First-principles data

Within rVV10, a nanosheet of V2Se3 in C2/m, no. 12 (2 layers) is found to have a vacuum work function of 5.1 eV.
Within r²SCAN+SOC, the (100) surface of Pt3CaP in I4mm, no. 107 (8.0 Å film) is found to have a vacuum work function of 3.9 eV.
The (110) surface of Ta5W in P4/mmm (9.2 Å film) was studied in r2SCAN, where its vacuum work function equals 4.9 eV.
The (100) surface of PdNbHf in P4/nmm, no. 129 (6.8 Å film) was studied in LDA, where its vacuum work function equals 3.4 eV.
Within LDA, a sheet of TaPdTe2 in P21/c (1 layer) is found to have a vacuum work function of 4.6 eV.
The (11-20) surface of BiSc2Te in R-3m, no. 166 (4.2 Å film) was studied in BEEF-vdW, where its vacuum work function equals 3.8 eV.
Within HSE06, the (10-10) surface of Cu3Pt3Ti2 in R32, no. 155 (8.1 Å film) is found to have a vacuum work function of 4.4 eV.
The (0001) surface of AgPd2Sc4 in R-3m, no. 166 (14.8 Å film) was studied in PBEsol, where its vacuum work function equals 2.8 eV.